trigonal MnFeCo [P3m1] / DFT-LDA (remark: doubtful: it includes the strain energy of another functional's geometry) / formation energy: 0.06 eV per atom
AuIn2Sn2 [C2/c], +2.4% uniaxial strain along [001] / DFT (PBE) / distance from Sn to its farthest first-shell neighbor: 3.131 angstrom / average strain perpendicular to the loading direction: -0.828 %